Computed values

crystal & space group & system & theory & result \\
\hline
monoclinic AgInCuSn & Pm & - & PBEsol & unit-cell parameter a 5.441 angstrom; b-axis length 4.196 angstrom; lattice parameter c 6.696 angstrom; ρ_calc 8.800 g/cm3; ⟨dNN⟩ 2.697 angstrom; angle β between the conventional lattice vectors a and c 91.07 deg \\
O3Br & - & sheet & PBE & ionization potential (IP) 8.1 eV \\